DFT results

GeSe, sheet, +3% biaxial strain in its plane
functional: PET-OMat-S (machine-learned potential)
remark: doubtful: it relaxed to a cell whose proportions differ from the given one's by over 8%
lowest Γ-point phonon frequency excluding acoustic modes (imaginary reported as negative): 69.52 cm-1

Zn$_{4}$S$_{2}$SeTe (P3m1, no. 156), P3m1 atomic arrangement with 30% mixed pairs
functional: PBEsol
remark: doubtful: it includes the strain energy of another functional's geometry
heat of formation: -0.59 eV atom⁻¹